Relaxed structures from a DFT study of the reaction H2O → OH* + H* (dissociative adsorption) on bare Ta(110)

They can include metastable forms and reference structures, such as a clean host or a free molecule. Learned potentials proposed many of the starting structures, and made any amorphous part.

A slab (H2OTa64), relaxed in r2SCAN+rVV10 with the first 32 atoms held:
67
Lattice="11.4097 0 0 -3.8032 10.7572 0 0 0 22.5" pbc="T T F"
Ta 0.951 1.345 6
Ta 3.803 1.345 6
Ta 6.656 1.345 6
Ta 9.508 1.345 6
Ta 0 4.034 6
Ta 2.852 4.034 6
Ta 5.705 4.034 6
Ta 8.557 4.034 6
Ta -0.951 6.723 6
Ta 1.902 6.723 6
Ta 4.754 6.723 6
Ta 7.606 6.723 6
Ta -1.902 9.412 6
Ta 0.951 9.412 6
Ta 3.803 9.412 6
Ta 6.656 9.412 6
Ta 0 0 8.329
Ta 2.852 0 8.329
Ta 5.705 0 8.329
Ta 8.557 0 8.329
Ta -0.951 2.689 8.329
Ta 1.902 2.689 8.329
Ta 4.754 2.689 8.329
Ta 7.606 2.689 8.329
Ta -1.902 5.379 8.329
Ta 0.951 5.379 8.329
Ta 3.803 5.379 8.329
Ta 6.656 5.379 8.329
Ta -2.852 8.068 8.329
Ta 0 8.068 8.329
Ta 2.852 8.068 8.329
Ta 5.705 8.068 8.329
Ta 0.949 1.342 10.642
Ta 6.657 1.345 10.649
Ta 9.51 1.346 10.643
Ta 2.845 4.039 10.647
Ta 8.556 4.031 10.645
Ta 4.755 6.726 10.644
Ta 0.953 9.415 10.644
Ta 3.803 9.411 10.643
Ta 6.656 9.412 10.649
Ta 3.799 1.35 10.652
Ta 0.003 4.04 10.66
Ta 5.698 4.036 10.652
Ta -0.946 6.719 10.653
Ta 1.897 6.718 10.662
Ta 7.613 6.72 10.653
Ta -1.897 9.407 10.652
Ta 5.709 0.001 12.89
Ta 8.559 0 12.878
Ta 11.407 0.001 12.893
Ta -0.937 2.696 12.867
Ta 1.907 2.681 12.863
Ta 4.773 2.678 12.893
Ta 7.607 2.686 12.893
Ta 3.806 5.379 12.865
Ta 6.653 5.378 12.889
Ta 9.496 5.375 12.868
Ta 0.002 8.079 12.868
Ta 2.848 8.056 12.868
Ta 5.701 8.071 12.893
Ta 8.537 8.083 12.89
Ta -0.95 10.756 12.889
Ta 0.947 5.375 13.101
O 0.928 5.383 15.355
H 0.939 4.481 15.708
H 1.701 5.852 15.703

A slab (H2OTa64), relaxed in r2SCAN+rVV10 with the first 32 atoms held:
67
Lattice="11.4097 0 0 -3.8032 10.7572 0 0 0 22.5" pbc="T T F"
Ta 0.951 1.345 6
Ta 3.803 1.345 6
Ta 6.656 1.345 6
Ta 9.508 1.345 6
Ta 0 4.034 6
Ta 2.852 4.034 6
Ta 5.705 4.034 6
Ta 8.557 4.034 6
Ta -0.951 6.723 6
Ta 1.902 6.723 6
Ta 4.754 6.723 6
Ta 7.606 6.723 6
Ta -1.902 9.412 6
Ta 0.951 9.412 6
Ta 3.803 9.412 6
Ta 6.656 9.412 6
Ta 0 0 8.329
Ta 2.852 0 8.329
Ta 5.705 0 8.329
Ta 8.557 0 8.329
Ta -0.951 2.689 8.329
Ta 1.902 2.689 8.329
Ta 4.754 2.689 8.329
Ta 7.606 2.689 8.329
Ta -1.902 5.379 8.329
Ta 0.951 5.379 8.329
Ta 3.803 5.379 8.329
Ta 6.656 5.379 8.329
Ta -2.852 8.068 8.329
Ta 0 8.068 8.329
Ta 2.852 8.068 8.329
Ta 5.705 8.068 8.329
Ta 0.948 1.335 10.643
Ta 3.804 1.343 10.646
Ta 9.508 1.341 10.649
Ta 6.658 1.353 10.636
Ta -0.002 4.025 10.636
Ta 2.851 4.035 10.645
Ta 5.708 4.043 10.643
Ta 8.558 4.037 10.649
Ta -0.957 6.73 10.65
Ta 7.606 6.723 10.649
Ta 6.656 9.412 10.649
Ta 1.907 6.726 10.669
Ta 4.753 6.728 10.65
Ta -1.9 9.408 10.65
Ta 0.946 9.409 10.668
Ta 3.809 9.405 10.65
Ta 5.682 0.083 12.844
Ta 0.973 5.293 12.845
Ta 11.388 0.012 12.885
Ta -0.949 2.692 12.889
Ta 1.9 2.671 12.884
Ta 4.755 2.705 12.886
Ta 7.605 2.685 12.887
Ta -1.897 5.394 12.889
Ta 3.814 5.387 12.887
Ta 6.678 5.365 12.887
Ta -2.84 8.067 12.893
Ta -0.043 8.067 12.94
Ta 2.895 8.068 12.943
Ta 5.692 8.069 12.892
Ta -0.962 10.747 12.89
Ta 4.75 10.741 12.89
O 1.429 8.069 14.854
H 1.518 7.276 15.409
H 1.323 8.863 15.406

A slab (H2OTa64), relaxed in r2SCAN+rVV10 with the first 32 atoms held:
67
Lattice="11.4097 0 0 -3.8032 10.7572 0 0 0 22.5" pbc="T T F"
Ta 0.951 1.345 6
Ta 3.803 1.345 6
Ta 6.656 1.345 6
Ta 9.508 1.345 6
Ta 0 4.034 6
Ta 2.852 4.034 6
Ta 5.705 4.034 6
Ta 8.557 4.034 6
Ta -0.951 6.723 6
Ta 1.902 6.723 6
Ta 4.754 6.723 6
Ta 7.606 6.723 6
Ta -1.902 9.412 6
Ta 0.951 9.412 6
Ta 3.803 9.412 6
Ta 6.656 9.412 6
Ta 0 0 8.329
Ta 2.852 0 8.329
Ta 5.705 0 8.329
Ta 8.557 0 8.329
Ta -0.951 2.689 8.329
Ta 1.902 2.689 8.329
Ta 4.754 2.689 8.329
Ta 7.606 2.689 8.329
Ta -1.902 5.379 8.329
Ta 0.951 5.379 8.329
Ta 3.803 5.379 8.329
Ta 6.656 5.379 8.329
Ta -2.852 8.068 8.329
Ta 0 8.068 8.329
Ta 2.852 8.068 8.329
Ta 5.705 8.068 8.329
Ta 0.951 1.344 10.648
Ta 6.657 1.346 10.645
Ta 9.508 1.343 10.643
Ta 0.001 4.034 10.643
Ta 2.85 4.032 10.643
Ta 8.558 4.034 10.649
Ta -0.952 6.721 10.644
Ta 4.747 6.728 10.647
Ta 6.657 9.415 10.643
Ta 3.808 1.339 10.652
Ta 5.701 4.039 10.652
Ta 1.905 6.729 10.662
Ta 7.6 6.726 10.653
Ta -1.894 9.41 10.653
Ta 0.957 9.408 10.653
Ta 3.799 9.408 10.662
Ta 2.832 0.015 12.891
Ta 5.704 0.01 12.868
Ta 11.407 0.002 12.892
Ta -0.95 2.688 12.879
Ta 1.899 2.691 12.891
Ta 4.754 2.689 12.89
Ta 7.61 2.689 12.891
Ta -1.9 5.375 12.891
Ta 0.962 5.385 12.868
Ta 3.806 5.373 12.864
Ta 6.675 5.364 12.893
Ta -2.851 8.068 12.89
Ta -0.01 8.063 12.868
Ta 5.712 8.068 12.863
Ta 4.751 10.745 12.868
Ta 2.855 8.068 13.101
O 2.84 8.078 15.352
H 2.746 7.183 15.712
H 3.651 8.466 15.712

A slab (H2OTa64), relaxed in r2SCAN+rVV10 with the first 32 atoms held:
67
Lattice="11.4097 0 0 -3.8032 10.7572 0 0 0 22.5" pbc="T T F"
Ta 0.951 1.345 6
Ta 3.803 1.345 6
Ta 6.656 1.345 6
Ta 9.508 1.345 6
Ta 0 4.034 6
Ta 2.852 4.034 6
Ta 5.705 4.034 6
Ta 8.557 4.034 6
Ta -0.951 6.723 6
Ta 1.902 6.723 6
Ta 4.754 6.723 6
Ta 7.606 6.723 6
Ta -1.902 9.412 6
Ta 0.951 9.412 6
Ta 3.803 9.412 6
Ta 6.656 9.412 6
Ta 0 0 8.329
Ta 2.852 0 8.329
Ta 5.705 0 8.329
Ta 8.557 0 8.329
Ta -0.951 2.689 8.329
Ta 1.902 2.689 8.329
Ta 4.754 2.689 8.329
Ta 7.606 2.689 8.329
Ta -1.902 5.379 8.329
Ta 0.951 5.379 8.329
Ta 3.803 5.379 8.329
Ta 6.656 5.379 8.329
Ta -2.852 8.068 8.329
Ta 0 8.068 8.329
Ta 2.852 8.068 8.329
Ta 5.705 8.068 8.329
Ta 3.801 1.346 10.648
Ta 6.665 1.334 10.641
Ta 9.514 1.342 10.64
Ta 0.945 1.35 10.634
Ta -0.012 4.043 10.642
Ta 5.71 4.028 10.65
Ta 8.559 4.034 10.647
Ta -0.966 6.733 10.648
Ta 4.756 6.725 10.637
Ta 7.601 6.726 10.648
Ta -1.913 9.426 10.648
Ta 3.807 9.405 10.634
Ta 2.848 4.037 10.684
Ta 1.894 6.725 10.662
Ta 0.944 9.416 10.651
Ta 6.654 9.412 10.651
Ta 0.01 0.024 12.882
Ta 2.843 0.039 12.9
Ta 4.818 2.628 12.861
Ta -0.957 2.713 12.867
Ta 1.863 2.681 12.938
Ta 7.627 2.664 12.883
Ta 0.901 5.422 12.934
Ta 3.86 5.383 12.929
Ta 6.666 5.362 12.894
Ta 9.487 5.405 12.895
Ta 5.684 8.039 12.881
Ta -0.053 8.086 12.887
Ta 2.826 8.061 12.907
Ta 8.513 8.097 12.891
Ta 1.923 10.75 12.885
Ta 4.756 10.735 12.871
H 1.341 7.124 13.98
O 2.432 4.369 14.243
H 2.425 4.365 15.208

A slab (H2OTa64), relaxed in r2SCAN+rVV10 with the first 32 atoms held:
67
Lattice="11.4097 0 0 -3.8032 10.7572 0 0 0 22.5" pbc="T T F"
Ta 0.951 1.345 6
Ta 3.803 1.345 6
Ta 6.656 1.345 6
Ta 9.508 1.345 6
Ta 0 4.034 6
Ta 2.852 4.034 6
Ta 5.705 4.034 6
Ta 8.557 4.034 6
Ta -0.951 6.723 6
Ta 1.902 6.723 6
Ta 4.754 6.723 6
Ta 7.606 6.723 6
Ta -1.902 9.412 6
Ta 0.951 9.412 6
Ta 3.803 9.412 6
Ta 6.656 9.412 6
Ta 0 0 8.329
Ta 2.852 0 8.329
Ta 5.705 0 8.329
Ta 8.557 0 8.329
Ta -0.951 2.689 8.329
Ta 1.902 2.689 8.329
Ta 4.754 2.689 8.329
Ta 7.606 2.689 8.329
Ta -1.902 5.379 8.329
Ta 0.951 5.379 8.329
Ta 3.803 5.379 8.329
Ta 6.656 5.379 8.329
Ta -2.852 8.068 8.329
Ta 0 8.068 8.329
Ta 2.852 8.068 8.329
Ta 5.705 8.068 8.329
Ta 6.667 1.337 10.641
Ta 9.517 1.34 10.649
Ta 0.949 1.35 10.645
Ta -0.001 4.041 10.639
Ta 5.714 4.029 10.65
Ta 8.567 4.034 10.638
Ta -0.973 6.737 10.647
Ta 4.754 6.721 10.644
Ta 7.597 6.728 10.644
Ta -1.919 9.424 10.648
Ta 0.932 9.42 10.649
Ta 3.8 9.406 10.638
Ta 3.8 1.347 10.654
Ta 2.856 4.033 10.658
Ta 1.893 6.729 10.679
Ta 6.647 9.415 10.65
Ta 2.809 0.028 12.897
Ta 11.392 0.03 12.887
Ta 4.819 2.644 12.883
Ta -0.934 2.709 12.875
Ta 1.919 2.73 12.93
Ta 7.653 2.687 12.878
Ta 3.879 5.302 12.885
Ta 0.913 5.393 12.932
Ta 6.678 5.36 12.887
Ta 9.467 5.404 12.879
Ta 5.682 8.032 12.892
Ta -0.105 8.133 12.904
Ta 2.847 8.097 12.943
Ta 8.509 8.106 12.9
Ta 1.889 10.749 12.86
Ta 4.751 10.72 12.876
H 2.34 4.433 13.97
O 1.38 7.127 14.23
H 1.364 7.132 15.194

A slab (H2OTa64), relaxed in r2SCAN+rVV10 with the first 32 atoms held:
67
Lattice="11.4097 0 0 -3.8032 10.7572 0 0 0 22.5" pbc="T T F"
Ta 0.951 1.345 6
Ta 3.803 1.345 6
Ta 6.656 1.345 6
Ta 9.508 1.345 6
Ta 0 4.034 6
Ta 2.852 4.034 6
Ta 5.705 4.034 6
Ta 8.557 4.034 6
Ta -0.951 6.723 6
Ta 1.902 6.723 6
Ta 4.754 6.723 6
Ta 7.606 6.723 6
Ta -1.902 9.412 6
Ta 0.951 9.412 6
Ta 3.803 9.412 6
Ta 6.656 9.412 6
Ta 0 0 8.329
Ta 2.852 0 8.329
Ta 5.705 0 8.329
Ta 8.557 0 8.329
Ta -0.951 2.689 8.329
Ta 1.902 2.689 8.329
Ta 4.754 2.689 8.329
Ta 7.606 2.689 8.329
Ta -1.902 5.379 8.329
Ta 0.951 5.379 8.329
Ta 3.803 5.379 8.329
Ta 6.656 5.379 8.329
Ta -2.852 8.068 8.329
Ta 0 8.068 8.329
Ta 2.852 8.068 8.329
Ta 5.705 8.068 8.329
Ta 0.95 1.347 10.648
Ta 3.807 1.341 10.648
Ta 9.504 1.35 10.639
Ta 0.012 4.026 10.642
Ta 2.867 4.023 10.649
Ta 5.721 4.028 10.648
Ta 8.564 4.03 10.634
Ta 7.609 6.721 10.648
Ta -1.909 9.416 10.65
Ta 0.951 9.415 10.637
Ta 3.795 9.413 10.634
Ta 6.642 9.418 10.642
Ta 6.655 1.343 10.651
Ta -0.946 6.72 10.684
Ta 1.905 6.717 10.662
Ta 4.759 6.718 10.652
Ta 2.834 0.004 12.893
Ta 11.379 0.011 12.884
Ta -0.926 2.691 12.867
Ta 1.933 2.678 12.896
Ta 4.796 2.658 12.891
Ta 7.625 2.707 12.882
Ta 1.008 5.346 12.933
Ta 3.838 5.336 12.888
Ta 9.513 5.34 12.939
Ta 6.695 5.383 12.899
Ta 2.854 8.041 12.906
Ta -0.016 8.122 12.93
Ta 5.69 8.086 12.885
Ta 8.478 8.107 12.86
Ta 1.881 10.729 12.881
Ta 4.732 10.752 12.87
H 2.465 6.328 13.98
O -0.498 6.441 14.244
H -0.486 6.424 15.209

A slab (H2OTa64), relaxed in r2SCAN+rVV10 with the first 32 atoms held:
67
Lattice="11.4097 0 0 -3.8032 10.7572 0 0 0 22.5" pbc="T T F"
Ta 0.951 1.345 6
Ta 3.803 1.345 6
Ta 6.656 1.345 6
Ta 9.508 1.345 6
Ta 0 4.034 6
Ta 2.852 4.034 6
Ta 5.705 4.034 6
Ta 8.557 4.034 6
Ta -0.951 6.723 6
Ta 1.902 6.723 6
Ta 4.754 6.723 6
Ta 7.606 6.723 6
Ta -1.902 9.412 6
Ta 0.951 9.412 6
Ta 3.803 9.412 6
Ta 6.656 9.412 6
Ta 0 0 8.329
Ta 2.852 0 8.329
Ta 5.705 0 8.329
Ta 8.557 0 8.329
Ta -0.951 2.689 8.329
Ta 1.902 2.689 8.329
Ta 4.754 2.689 8.329
Ta 7.606 2.689 8.329
Ta -1.902 5.379 8.329
Ta 0.951 5.379 8.329
Ta 3.803 5.379 8.329
Ta 6.656 5.379 8.329
Ta -2.852 8.068 8.329
Ta 0 8.068 8.329
Ta 2.852 8.068 8.329
Ta 5.705 8.068 8.329
Ta 3.796 1.348 10.65
Ta 6.656 1.348 10.637
Ta 9.5 1.346 10.634
Ta 0.938 1.35 10.641
Ta -0.004 4.039 10.639
Ta 2.852 4.036 10.648
Ta 5.709 4.03 10.648
Ta -0.944 6.719 10.634
Ta 1.913 6.715 10.642
Ta 4.769 6.713 10.649
Ta 7.623 6.717 10.648
Ta -1.899 9.411 10.648
Ta 8.557 4.033 10.651
Ta 0.956 9.409 10.684
Ta 3.807 9.406 10.662
Ta 6.661 9.407 10.652
Ta 2.773 0.04 12.862
Ta 11.395 0.018 12.886
Ta 5.69 0.055 12.929
Ta 1.87 2.7 12.884
Ta 4.735 2.694 12.893
Ta 7.586 2.662 12.882
Ta 10.437 2.684 12.87
Ta 6.697 5.347 12.891
Ta -1.883 5.396 12.883
Ta 0.975 5.381 12.867
Ta 3.834 5.368 12.895
Ta 0.004 8.028 12.939
Ta 2.909 8.037 12.934
Ta 5.74 8.025 12.888
Ta -2.813 8.073 12.899
Ta 4.755 10.731 12.906
H 4.366 9.018 13.979
O 1.399 9.132 14.244
H 1.408 9.118 15.209
